FeAsO4 (I41md, No. 109), transition: Néel | r2SCAN+rVV10 fit to orders, Monte Carlo | T_N from exchange constants fitted to spin-configuration energies 223 K
Ni5Pt2O10 (C2/m, No. 12) | r2SCAN+U | net magnetization 0.00 μB/atom